DFT results

Compound  Case  Theory  Remark  Result
gaseous VH(NHMe)3  name: hydridotris(methylamido)vanadium  B2GP-PLYP-D3(BJ)//ωB97X-D3(BJ)  not checked against measurements  vertical ionization energy 6.43 eV; adiabatic ionization energy 5.78 eV; adiabatic electron affinity 0.59 eV
gaseous CoCp(py)  name: (cyclopentadienyl)(pyridine)cobalt  PBE0-D3(BJ)//ωB97X-D3(BJ)  not checked against measurements  vertical ionization energy 5.42 eV; adiabatic ionization energy 5.43 eV; vertical electron affinity 0.28 eV; adiabatic electron affinity 0.63 eV; anion vertical detachment energy 0.73 eV
gaseous ScCl2(OSiMe3)  name: dichloro(trimethylsiloxo)scandium  r2SCAN-D4//ωB97X-D3(BJ)  not checked against measurements  vertical ionization energy 9.56 eV; adiabatic ionization energy 9.05 eV; vertical electron affinity 1.14 eV; adiabatic electron affinity 1.42 eV; anion vertical detachment energy 1.73 eV
gaseous Cu(acac)(C2Me2)  name: (acetylacetonato)(2-butyne)copper  B2GP-PLYP-D3(BJ)//ωB97X-D3(BJ)  not checked against measurements  vertical ionization energy 8.02 eV
gaseous MnCp(CO)2(NH3)  name: amminedicarbonyl(cyclopentadienyl)manganese  PBE0-D3(BJ)//ωB97X-D3(BJ)  not checked against measurements  vertical ionization energy 6.44 eV; anion vertical detachment energy (the anion is in loosely held pieces) 1.84 eV
gaseous BH(iPr)2  name: diisopropylborane  r2SCAN-D4//ωB97X-D3(BJ)  this method's mean absolute error is over its lab check's limit  vertical ionization energy 9.34 eV
gaseous MgCp(iPr)  name: (cyclopentadienyl)(isopropyl)magnesium  PBE0-D3(BJ)//ωB97X-D3(BJ)  not checked against measurements  vertical ionization energy 7.86 eV; adiabatic ionization energy 7.10 eV
gaseous RhI3  name: rhodium triiodide  r2SCAN-D4//ωB97X-D3(BJ)  not checked against measurements; a ground state's spin is unsure; this method's vertical and adiabatic electronic energies are in an impossible order, so at least one is poor  vertical ionization energy 8.29 eV; adiabatic ionization energy (the cation is rearranged) 8.85 eV